Calculated properties

Pd2IBr3 (space group Cc)
functional: r2SCAN with spin-orbit coupling
E$_g$ (r2SCAN+SOC): 0.96 eV

KAgTe (space group P6$_3$/mmc)
functional: r2SCAN with spin-orbit coupling
E$_g$ (r2SCAN+SOC): 0.85 eV

Tl$_2$AgBSe$_4$ (space group P-1)
functional: r2SCAN with spin-orbit coupling
E$_g$ (r2SCAN+SOC): 1.14 eV

CsPt$_2$ScTe$_6$ (space group P-31m)
functional: r2SCAN with spin-orbit coupling
E$_g$ (r2SCAN+SOC): 0.24 eV